Formula; Case; Functional; Remark; Quadrupole interaction constant C_Q of the ⁷¹Ga nucleus [MHz]
InGaZnO₄ in the amorphous state; "Ga atom (bonded to 4 O; 2.33 Å from the defect) at interstitial H (charge +1; as a hydroxyl; nearest metals Ga at 2.3 Å, Zn at 2.5 Å, Zn at 2.5 Å, In at 2.6 Å and Zn at 2.7 Å)"; LAK on r2SCAN geometries; "such values missed their lab check; a learned potential made the glass"; 13.5
Ga₂O₃ in the amorphous state; "Ga atom (bonded to 5 O; to 4 O without the defect; 2.80 Å from the defect) at interstitial H (charge +1; as a hydroxyl; nearest metals Ga at 2.4 Å, Ga at 2.5 Å, Ga at 2.5 Å, Ga at 2.7 Å and Ga at 2.8 Å)"; LAK on r2SCAN geometries; "such values missed their lab check; a learned potential made the glass; the sign means little, as η is near 1"; 13.1